Calculated properties

HSE06 on r2SCAN geometries run on amorphous mixed oxide of indium, gallium and zinc in the atomic proportions 1:3:6, Zn atom (bonded to 4 O at 1.92 to 2.03 Å), defect-free, quenched sample 8 (remark: such values missed their lab check; a learned potential made the glass) finished: zinc-67 quadrupolar coupling C_Q = 16.5 MHz
r2SCAN run on amorphous In-Ga-Zn oxide (In:Ga:Zn = 1:3:2), Zn atom (neighbours O at 2.03 and 2.11 Å; H at 1.58 Å; nearest metal Zn at 2.48 Å; 1.58 Å from the defect) at an O vacancy with one H 2.6 Å away (charge -1; as H on metal; the missing O was bonded to 1 Ga and 3 Zn; the metals nearest to the vacant site are Ga at 1.5 Å, Zn at 1.7 Å, Zn at 1.8 Å, Zn at 3.0 Å and Ga at 3.3 Å) (remark: such values missed their lab check; a learned potential made the glass; metals trap two of the electrons, and in HSE06 such forms are almost never as stable as charge +1) finished: zinc-67 quadrupolar coupling C_Q = -24.8 MHz, η (EFG) = 0.61